We ran PET-OMAD-S (machine-learned potential) on Zr3Pd4As4 (space group I-42m, No. 121) and found that its VRH shear modulus G is 35.46 GPa, its isotropic Young's modulus in the Voigt–Reuss–Hill (VRH) scheme is 96.09 GPa, its C11 is 133.5 GPa, its C12 is 93.19 GPa, its C13 is 96.69 GPa and its C33 is 157.8 GPa.